Tm₃Al₄ intermetallic (No. 63)
functional: r2SCAN
K0: 76 GPa

tungsten boride (W₃B₂) (No. 65)
functional: PBEsol
K0: 351 GPa

tantalum aluminum boride (Ta₃AlB₈) (No. 191)
functional: r2SCAN
K0: 288 GPa

Hf3Zr2Ni2 (C2/c)
functional: r2SCAN
K0: 122 GPa

cubic Laves phase lanthanum dialuminide
functional: r2SCAN
K0: 70 GPa
measured: bulk modulus = 69 GPa

Hg₃TeS₂ (No. 9)
functional: r2SCAN
K0: 50 GPa

Rb₂Al₂Sb₂O₇ (No. 164)
functional: r²SCAN+rVV10
K0: 54 GPa

lanthanum rhodium germanide (LaRh₆Ge₄) (No. 187)
functional: r2SCAN
K0: 190 GPa

platinum antimonide (Pt₃Sb₂) (No. 72)
functional: r2SCAN
K0: 149 GPa

Rb2NiO2 (I4/mmm)
functional: r2SCAN
K0: 29 GPa

CaGe₂Cl₆ (No. 14)
functional: r²SCAN+rVV10
K0: 14 GPa

Zn2SiSe4 (I-42m)
functional: r²SCAN+rVV10
K0: 46 GPa

TiGe₂O₆ (No. 15)
functional: r2SCAN
K0: 95 GPa

holmium copper germanide (HoCu₂Ge₂) (No. 139)
functional: r2SCAN
K0: 114 GPa

vanadium copper antimonide (V₂Cu₃Sb₄) (No. 194)
functional: r2SCAN
K0: 98 GPa

Li₂Pd₂Al intermetallic (No. 166)
functional: r²SCAN+rVV10
K0: 90 GPa